Benchmark for shcherbinaite (V2O5)

Bulk modulus
- calculated, PBEsol: 57.25 GPa
- calculated, r²SCAN+U: 64 GPa
- calculated, r²SCAN+rVV10: 79 GPa
- calculated, PET-OMAD-S (machine-learned potential): 48.81 GPa
- calculated, r²SCAN+D4: 74 GPa
- calculated, r²SCAN: 65 GPa
- calculated, PBE+D3(BJ): 62.77 GPa
- calculated, r²SCAN+U+rVV10: 79 GPa
- calculated, r²SCAN+D3(BJ)-ATM: 75.67 GPa
- calculated, PET-OMAD-S+D3(BJ) (machine-learned potential): 81.12 GPa
- measured: 50 GPa

Density
- calculated, r²SCAN+U+rVV10: 3.49 g/cm³
- calculated, PBE+D3(BJ): 3.337 g/cm³
- calculated, r²SCAN+rVV10: 3.5 g/cm³
- calculated, HSE06+D3: 3.33 g/cm³
- calculated, rVV10: 3.344 g/cm³
- calculated, r²SCAN+U: 3.38 g/cm³
- calculated, HSEsol: 3.41 g/cm³
- calculated, r²SCAN+D3(BJ): 3.467 g/cm³
- calculated, r²SCAN+D4: 3.46 g/cm³
- calculated, PBEsol: 3.448 g/cm³
- calculated, r²SCAN: 3.39 g/cm³
- calculated, r²SCAN+D3: 3.47 g/cm³
- measured: 3.357 g/cm³ (rhombic, 291 K)

Cohesive energy
- calculated, r²SCAN+rVV10: 5.94 eV/atom
- calculated, r²SCAN: 5.83 eV/atom
- measured: 5.56 eV per atom
- measured: 5.68 eV per atom (atomization enthalpy at 298 K, from measured heats, thermochemical cycle)
- measured: 3802 kJ/mol, or 5.629 eV per atom (orthorhombic, atomization energy at 0 K)